{"compound": "amorphous Hf65Mg18Ta17 oxide", "method": "r²SCAN with HSE06's shift", "remark": "a learned potential made the glass", "calculated Tauc band gap [eV]": 5.17, "optical constant n at 633 nm": 2.050}
{"compound": "amorphous Si72Ca17Y11 oxynitride with 59% N", "method": "r²SCAN with HSE06's shift", "remark": "a learned potential made the glass", "calculated Tauc band gap [eV]": 4.86, "optical constant n at 633 nm": 1.898}
{"compound": "melt-quenched amorphous Si0.08Sb0.22Te0.63Se0.07", "method": "r²SCAN with HSE06's shift", "remark": "a learned potential made the glass; this method failed a lab check: Tauc gap, between like materials", "calculated Tauc band gap [eV]": 0.797}
{"compound": "melt-quenched amorphous Ta0.62Al0.21Nb0.17O2.29", "method": "r²SCAN with HSE06's shift", "remark": "a learned potential made the glass", "calculated Tauc band gap [eV]": 4.38, "optical constant n at 633 nm": 2.038}
{"compound": "melt-quenched amorphous La0.39Nb0.33Ti0.28O1.97", "method": "r²SCAN with HSE06's shift", "remark": "a learned potential made the glass", "calculated Tauc band gap [eV]": 4.40, "optical constant n at 633 nm": 2.167}
{"compound": "melt-quenched amorphous B0.61Si0.22Ca0.17O1.53", "method": "r²SCAN with HSE06's shift", "remark": "a learned potential made the glass", "calculated Tauc band gap [eV]": 7.19, "optical constant n at 633 nm": 1.540}
{"compound": "amorphous Hf77Al15Zr8 oxynitride with 22% N", "method": "r²SCAN with HSE06's shift", "remark": "a learned potential made the glass", "calculated Tauc band gap [eV]": 3.94, "optical constant n at 633 nm": 2.214}
{"compound": "melt-quenched amorphous Hf0.59Al0.24Sc0.17O1.79", "method": "r²SCAN with HSE06's shift", "remark": "a learned potential made the glass", "calculated Tauc band gap [eV]": 5.47, "optical constant n at 633 nm": 2.024}
{"compound": "melt-quenched amorphous Ge0.48Te0.13Se0.39", "method": "r²SCAN with HSE06's shift", "remark": "a learned potential made the glass; this method failed a lab check: Tauc gap, between like materials", "calculated Tauc band gap [eV]": 0.652}
{"compound": "melt-quenched amorphous Ge0.78Ta0.22O2.11", "method": "r²SCAN with HSE06's shift", "remark": "a learned potential made the glass", "calculated Tauc band gap [eV]": 5.21, "optical constant n at 633 nm": 1.698}
{"compound": "melt-quenched amorphous silicon calcium oxynitride (Ca/(Si+Ca) = 0.2, N/(N+O) = 0.39)", "method": "r²SCAN with HSE06's shift", "remark": "a learned potential made the glass", "calculated Tauc band gap [eV]": 5.46, "optical constant n at 633 nm": 1.745}
{"compound": "melt-quenched amorphous Ge0.08Sb0.52Te0.4", "method": "r²SCAN with HSE06's shift", "remark": "a learned potential made the glass; this method failed a lab check: Tauc gap, between like materials", "calculated Tauc band gap [eV]": 0.354}